Calculated properties

According to r2SCAN with half a core hole, an O atom (neighbours Ga at 1.86 Å (which has 4 O), Ga at 1.89 Å (4 O), In at 2.17 Å (4 O); 2.4 Å from the defect) at an O vacancy (charge 0; the missing O was bonded to 2 In and 1 Ga; nearest metals In at 1.4 Å, In at 2.3 Å, Ga at 2.4 Å, In at 3.1 Å and Zn at 3.2 Å) in amorphous InGaZnO4 (cooled at 3 K/ps) (remark: such values missed their lab check; a learned potential made the glass) has a shift of the onset of the O K-edge absorption (relative to the same atom without the defect) of -0.51 eV and a shift of the centroid of the O K-edge absorption (relative to the same atom without the defect) of 0.05 eV.

At the HSE06 level, tin on the indium site with added fluorine near the interface of a-HfO2 on a-In2O3 (0.3 Å into the a-In2O3 from interface 1) (remark: one site in one model; includes a wider rearrangement of the stack; not checked against measurements) shows a binding energy (positive if bound) relative to interstitial F 5.8 Å into the amorphous In2O3 (Fermi level at the VBM of amorphous In2O3) of 2.36 eV and a binding energy (positive if bound) relative to interstitial F 5.8 Å into the amorphous In2O3 (Fermi level at mid-gap of amorphous In2O3) of 0.32 eV.

At the G0W0@r2SCAN + r2SCAN relaxation energies level, interstitial Cu in ordered Mg0.5Zn0.5O (Pmc21) (ordered phase of the alloy) (remark: a lower state may be missing; less sure for a partly filled d or f shell; an unsure finite-size correction; the host's gap may be too narrow; not converged with the cell's size; not checked against measurements) shows a transition level above valence band (+2/+1) of 1.02 eV.

According to HSE06 on r2SCAN geometries, an O atom (bonded to 3 In and 2 Zn; 3.55 Å from the defect) at interstitial H (charge +1; as a hydroxyl; nearest metals In at 2.3 Å, In at 2.5 Å, In at 2.6 Å, Zn at 2.7 Å and In at 2.8 Å) in amorphous indium gallium zinc oxide with an atomic ratio of In:Ga:Zn = 3:2:1 (remark: such values missed their lab check; a learned potential made the glass; the sign means little, as η is near 1) has a quadrupole coupling C_Q of ¹⁷O of 1.16 MHz.

At the r2SCAN level, an O vacancy in amorphous In-Ga-Sn oxide (In:Ga:Sn = 1:1:1) (mean over sites) (remark: a learned potential made the glass; not checked against measurements; the RPA puts such levels lower in energy; some of its traps are shallow in r2SCAN, and may ionise in a larger cell) shows a transition level below conduction band (+2/0) of -0.55 eV, a transition level below conduction band (+2/0, after any downhill hop at each charge) of -0.55 eV and a transition level below conduction band (+2/0, with both charges kept at one site) of -0.40 eV.

According to rev-vdW-DF2, the elementary step SiH4(ads) + F(ads) → SiH3(ads) + HF(ads) on Si-terminated NbSi2(10-12) at a precoverage of 16.3 F nm⁻² (1.53 nm² surface supercell) (remark: this method missed its lab check on clean surfaces' barriers; the layer has a lower arrangement that the search missed; the surface itself rearranges; the layer rearranges into a higher form than its reference, and a lower one may exist; may include a further rebuilding of the surface; only an estimate, as no saddle converged; it binds differently on the clean surface) has an energy of the transition state less that on the clean surface, both relative to the gas of 2.17 eV.

At the r2SCAN level, an O atom (bonded to 2 In and 1 Zn; 3.28 Å from the defect) at an O vacancy with one H 2.1 Å away (charge -1; as H on metal; the missing O was bonded to 2 In and 2 Zn; the metals nearest to the vacant site are In at 1.4 Å, Zn at 2.2 Å, Zn at 2.6 Å, Zn at 2.7 Å and In at 2.7 Å) in amorphous indium gallium zinc oxide with an atomic ratio of In:Ga:Zn = 5:1:6 (remark: such values missed their lab check; a learned potential made the glass; the structure isn't a minimum in HSE06; it may ionize in a larger cell; metals trap two of the electrons, and in HSE06 such forms are almost never as stable as charge +1) shows a quadrupole coupling C_Q of ¹⁷O of 5.43 MHz and a field-gradient asymmetry η of 0.54.

At the DD-PBE0 on HSE06 geometries level, a Ni dopant on a Sn site in rutile tin dioxide (charge -2, spin 1, about D2h symmetry, nucleus: Ni with 6 O at 2.08 to 2.09 Å, part of the defect and with the most spin) shows a net spin on the atom (in its Voronoi cell) of 1.763 electrons.